Computed values

According to HSE06 with spin–orbit coupling, the Ga0.9375In0.0625As/Hg0.4375Zn0.5625S0.875Se0.0625Te0.0625 interface (substrate: Ge(110)) has a VBM of Ga0.9375In0.0625As relative to Hg0.4375Zn0.5625S0.875Se0.0625Te0.0625 of 0.888 eV, a computed bandgap of Ga0.9375In0.0625As of 1.204 eV and a computed bandgap of Hg0.4375Zn0.5625S0.875Se0.0625Te0.0625 of 1.440 eV.
According to r2SCAN+rVV10 with HSE06 band edges, I4/mmm Mn3Ga(001) on Pm-3m KNiF3(100) (remark: this method failed a lab check: a barrier's change between two metals on one substrate) has a Φ_Bn of 2.30 eV and a Φ_Bp of 3.94 eV.
At the DFT-r2SCAN level, substitutional As on the Si site at the MoSi2(001)/Si(110) interface (0.8×10¹⁴ atoms/cm²) (remark: a nearly equal site gives another shift; the contact is strongly strained; the reference site may not be converged; an idealized interface; this method failed its lab check) shows an E_seg (from bulk Si) of -0.67 eV and an impurity segregation energy (interface minus bulk MoSi2) of -0.99 eV.
According to r2SCAN with hybrid band edges, an a-Hf0.9Sc0.1O1.95 gate dielectric on 4H-SiC (remark: a learned potential made the glass) has a hole injection barrier of 2.072 eV.
At the r2SCAN+rVV10 level, Zr9S2(001)/polar orthorhombic ZrO2(100) shows a minimum interfacial distance of 2.14 Å and a dipole-induced potential shift at the interface of -0.73 eV.
At the r2SCAN+rVV10 with HSE06 band edges level, I4/mmm Sr4As2O(001) on F-43m YPtSb(100) shows a VBM of Sr4As2O relative to YPtSb of -1.61 eV and a CBM of Sr4As2O relative to YPtSb of -0.50 eV.
According to r2SCAN+rVV10, Ta2C(0001)/LuIr2(111) has a work per unit area to separate the interface into two free surfaces of 5.76 J/m^2, a minimum interfacial distance of 2.67 Å and an interfacial contact potential of -0.44 eV.
At the r2SCAN+rVV10 level, Pnma ThS2(001) on Fddd RuGa2(010) shows a work per unit area to separate the interface into two free surfaces of 1.46 J/m^2, a minimum interfacial distance of 2.35 Å and a dipole-induced potential shift at the interface of -1.15 eV.
At the r2SCAN+rVV10 level, F-43m AlP(110) on P2/c GdTaO4(001) shows a work per unit area to separate the interface into two free surfaces of 1.14 J/m^2, a minimum interfacial distance of 1.78 Å and a dipole-induced potential shift at the interface of 1.06 eV.
According to r2SCAN+rVV10 with HSE06 band edges, the Ga(001)/Sr3GaN3(0001) contact (remark: this method failed a lab check: a barrier's change between two metals on one substrate) has a Φ_Bn of -0.48 eV and a Φ_Bp of 1.90 eV.
According to HSE06 with spin–orbit coupling, Al0.375Ga0.625As/AlAs on GaAs(001) has a CBM of AlAs relative to Al0.375Ga0.625As of -0.210 eV, a VBM of Al0.375Ga0.625As relative to AlAs of 0.369 eV, a computed bandgap of Al0.375Ga0.625As of 1.812 eV and a computed bandgap of AlAs of 1.971 eV.
According to r2SCAN+rVV10, Bi(0001)/PtSe2(0001) has a work per unit area to separate the interface into two free surfaces of 0.36 J/m^2, a minimum interfacial distance of 3.21 Å and an interfacial contact potential of -0.89 eV.
At the r2SCAN with HSE06 band edges level, YIr on CdZnTe2(110) (remark: this method failed its lab check) shows a Φ_Bn of 0.28 eV and a Φ_Bp of 1.19 eV.
According to r2SCAN+rVV10, As2Se3(010)/CrSi2(10-10) has a minimum interfacial distance of 2.41 Å.
At the a dielectric-dependent hybrid with spin–orbit coupling level, the β-Ga1.5Al0.5O3/β-AlGaO3 interface (substrate: β-Al0.25Ga1.75O3(010)) (remark: this method failed a lab check: barrier for holes) shows a VBM of β-Ga1.5Al0.5O3 relative to β-AlGaO3 of 0.073 eV.
According to r2SCAN+rVV10, Fm-3m CaSe(100) on Imma Zn2SnO4(010) [spinel (110)] has a work per unit area to separate the interface into two free surfaces of 1.11 J/m^2, a minimum interfacial distance of 2.24 Å and a dipole-induced potential shift at the interface of -0.46 eV.
According to DFT-r2SCAN, Cl as an interstitial at the interface of TiC(111) on 4H-SiC(000-1) (3.05×10¹⁴ per cm²) (remark: a lone dopant may differ; an idealized interface; this method failed its lab check on Si and Ge) has a dopant energy at the interface minus that in bulk 4H-SiC of -4.32 eV, an impurity segregation energy (interface minus bulk TiC) of 0.01 eV, an E_seg(from bulk 4H-SiC) − E_seg(from bulk TiC) of -4.33 eV and an n-type SBH modulation by the interfacial dopant, relative to the undoped contact of 0.30 eV.
According to DFT-r2SCAN, an a-Al2Hf2O7 gate dielectric on SiGe (remark: a learned potential made the glass; this method failed its lab check) has a volumetric mass density of the gate dielectric of 6.537 g/cm^3 and an ε_∞ of the gate dielectric of 3.517.
At the r2SCAN with HSE06 band edges level, TiNi2Ga on Ge(110) (remark: this method failed its lab check) shows a Φ_Bn of 0.22 eV and a Φ_Bp of 0.43 eV.
At the DFT-r2SCAN level, ErS on ZnO(10-10) shows a specific interface energy γ_i of -2.91 J/m^2.
According to r2SCAN+rVV10, Cu(111) on an Al2O3(0001) (corundum type) substrate (remark: this method failed a lab check: a work of adhesion's change between two substrates) has a reversible work per unit area to separate the interface into two free surfaces of 1.12 J/m^2, a work of adhesion (limited to the metal's work of cohesion) of 1.12 J/m^2 and a Young–Dupré contact angle of 113 °. When Cu on Al2O3 is measured, the work of adhesion is 0.49 J/m² (liquid metal, sessile drop).
According to r2SCAN+rVV10 with HSE06 band edges, the RhSi(110)/GaAs(110) contact (remark: this method failed a lab check: a barrier's change between two metals on one substrate) has a Φ_Bn of 0.71 eV and a Φ_Bp of 0.59 eV.
At the r2SCAN+rVV10 level, Ag(111)/TiSi2(010) [Fddd] shows a work per unit area to separate the interface into two free surfaces of 2.27 J/m^2, a minimum interfacial distance of 2.51 Å and an interfacial contact potential of 0.05 eV.
According to a dielectric-dependent hybrid with spin–orbit coupling, PbZr0.5Ti0.5O3/PbSn0.75Ti0.25O3 on PbSn0.75Ti0.25O3(001) has a VBM of PbZr0.5Ti0.5O3 relative to PbSn0.75Ti0.25O3 of 0.412 eV, a computed bandgap of PbZr0.5Ti0.5O3 of 3.158 eV and a computed bandgap of PbSn0.75Ti0.25O3 of 3.455 eV.